SrCd [Pm-3m] by PBE → near-Fermi-level density of states (DOS, window half-width ≈ 0.4 eV) 0.752 states/eV per atom, intraband plasma frequency ω$_{p}$ (isotropic average) 4.778 eV, orientation-averaged ρλ product 14.92 10⁻¹⁶ Ω m²
orthorhombic MgAlB$_{4}$ [Immm] by LDA → near-Fermi-level density of states (DOS, window half-width ≈ 0.4 eV) 0.141 states/eV per atom
orthorhombic Zr$_{2}$CN [Pmmm], B substituting for N, +3% biaxial strain in the (100) plane (cubic {110}), 1 in 8 substituted by PBEsol → near-Fermi-level density of states (DOS, window half-width ≈ 0.4 eV) 0.233 states/eV per atom
cubic Laves phase HfZn$_{2}$, Zr substituting for Hf, 1/8 substitution by revPBE → near-Fermi-level density of states (DOS, window half-width ≈ 0.4 eV) 0.908 states/eV per atom
orthorhombic V$_{3}$MoO$_{8}$ [Immm] by PBEsol → near-Fermi-level density of states (DOS, window half-width ≈ 0.4 eV) 0.560 states/eV per atom, spin polarisation of the electronic states near the Fermi level 40.14 %, largest single-site spin moment (m$_{max}$) 1.186 μ_B
orthorhombic C$_{3}$Si$_{7}$ [Imm2] by r2SCAN → near-Fermi-level density of states (DOS, window half-width ≈ 0.4 eV) 0.173 states/eV per atom, highest Γ-point phonon frequency of the simulation cell 833.1 cm^-1
orthorhombic TaWMo$_{2}$Si$_{8}$ [Pmmm], neutral Si vacancy (next to 4 Mo, 5 Si and 1 Ta), 24-atom host supercell by PBEsol → near-Fermi-level density of states (DOS, window half-width ≈ 0.4 eV) 0.347 states/eV per atom
monoclinic ZrSnSe$_{4}$ [C2/m], neutral Zr vacancy, 36-atom host supercell by LDA → near-Fermi-level density of states (DOS, window half-width ≈ 0.4 eV) 0.457 states/eV per atom
monoclinic TiCoPd$_{3}$Si$_{10}$ [Cm], neutral Si vacancy (site 5 of 10), 45-atom host supercell by PBE → near-Fermi-level density of states (DOS, window half-width ≈ 0.4 eV) 0.422 states/eV per atom
trigonal GeSi$_{2}$C$_{2}$Sn [P3m1], neutral Ge vacancy, 24-atom host supercell by PBE → near-Fermi-level density of states (DOS, window half-width ≈ 0.4 eV) 0.179 states/eV per atom
CaCuP [P63/mmc], Hg substituting for Cu, 1 in 8 by PBEsol → near-Fermi-level density of states (DOS, window half-width ≈ 0.4 eV) 0.300 states/eV per atom
orthorhombic ZnBi [Pbca] by PBE → near-Fermi-level density of states (DOS, window half-width ≈ 0.4 eV) 0.175 states/eV per atom
orthorhombic ReMoP$_{2}$I$_{2}$ [Pmc2$_{1}$] by r2SCAN → near-Fermi-level density of states (DOS, window half-width ≈ 0.4 eV) 0.492 states/eV per atom
hexagonal TaMoSe$_{4}$ [P$\bar{6}$m2], In substituting for Mo, 1/4 substitution by optB88-vdW (remark: doubtful) → near-Fermi-level density of states (DOS, window half-width ≈ 0.4 eV) 0.659 states/eV per atom
trigonal NbSn$_{2}$S$_{6}$ [P$\bar{3}$m1] by LDA → near-Fermi-level density of states (DOS, window half-width ≈ 0.4 eV) 0.238 states/eV per atom
trigonal HfZrVN$_{3}$ [P3m1], F substituting for N (next to 3 V and 3 Zr), with 16.7% fluorine by PBEsol → near-Fermi-level density of states (DOS, window half-width ≈ 0.4 eV) 0.536 states/eV per atom, spin polarisation of the electronic states near the Fermi level 5.55 %, net magnetic moment of the simulation cell (spin only) 2.109 μ_B, largest single-site spin moment (m$_{max}$) 1.956 μ_B
TiP-type ZrAs [P63/mmc], P substituting for As (site 1 of 2), 25% P by PBE → near-Fermi-level density of states (DOS, window half-width ≈ 0.4 eV) 0.328 states/eV per atom
rhombohedral GeSiCSn [R3m], In substituting for Si, 1/7 substitution by PBE → near-Fermi-level density of states (DOS, window half-width ≈ 0.4 eV) 0.124 states/eV per atom
hexagonal W$_{2}$MoN$_{3}$ [P$\bar{6}$m2], neutral W vacancy, 24-atom host supercell by LDA → near-Fermi-level density of states (DOS, window half-width ≈ 0.4 eV) 0.445 states/eV per atom
Fe3NiP2 [Pmn21] by WC → near-Fermi-level density of states (DOS, window half-width ≈ 0.4 eV) 0.696 states/eV per atom, spin polarisation of the electronic states near the Fermi level -42.16 %, largest single-site spin moment (m$_{max}$) 1.537 μ_B
orthorhombic titanium monosilicide [Cmmm], biaxially strained by +0.8% in the (010) plane by PBEsol → near-Fermi-level density of states (DOS, window half-width ≈ 0.4 eV) 0.596 states/eV per atom
ε-tantalum(III) nitride [P$\bar{6}$2m], neutral Ta vacancy (3-fold site), 36-atom host supercell by TPSS → near-Fermi-level density of states (DOS, window half-width ≈ 0.4 eV) 0.211 states/eV per atom
AgAu [R-3m], In substituting for Ag, 1 in 16 by PBEsol → near-Fermi-level density of states (DOS, window half-width ≈ 0.4 eV) 0.290 states/eV per atom
monoclinic WNbGeSi$_{3}$ [Pm] by PBEsol → near-Fermi-level density of states (DOS, window half-width ≈ 0.4 eV) 0.259 states/eV per atom